## CoFeLa$_{2}$CGe$_{2}$(010) surface in #8, 10.1 Å slab
DFT-PBEsol results
E$_{surf}$: 1.76 J m-2

## WMo2Cr in P4/mmm, Nb substituting for Mo, 1 in 16
DFT-r2SCAN results
electronic DOS in a window of about ±0.4 eV centered on the Fermi energy: 0.587 states/eV per atom

## ordered HfS$_{0.25}$Se$_{1.75}$ in #6, neutral Se-site vacancy (site 3 of 7), supercell size: 24 atoms
DD-r2SCANH results
remark: doubtful: the moment doesn't fit the electron count, so bands are partly filled on this k-mesh
computed largest gap near E$_{F}$: 0.453 eV
computed energy gap between occupied and unoccupied states: 0.000 eV
total magnetization of the cell: 1.25 Bohr magnetons
maximum local spin moment: 0.135 Bohr magnetons

## Mg2Cd2SeTe3 in R3m, Hg substituting for Cd (next to 4 Te), 1 in 8
DFT-r2SCAN results
substitution energy: 0.79 eV

## V$_{2}$Ga$_{2}$O$_{7}$(010) surface in #12, 12.8 Å slab
DFT (LDA) results
work function: 4.89 eV

## PdSe (palladium(II) selenide) in #131
DFT-PBEsol results
electronic DOS in a window of about ±0.4 eV centered on the Fermi energy: 0.488 states/eV per atom

## Al$_{5}$Cu$_{4}$Rh(110) surface in #83, 9.3 Å slab
HISS results
work function: 4.17 eV

## Mg4La2PtCu in Amm2
DFT-PBEsol results
B$_{0}$: 58 GPa